First-principles data

Ti5VCrBi (space group R3m); GGA-PBEsol; volume 16.1 Å³/atom
Cu2Ni3O5 (space group C2/m); r2SCAN+U; volume 9.5 Å³/atom
AgCuFeCrO₄ (space group Pmm2, orthorhombic); r2SCAN+U; volume 11.7 Å³/atom
HfNb₂O₇ (space group P1̄, triclinic); r2SCAN+rVV10; volume 10.1 Å³/atom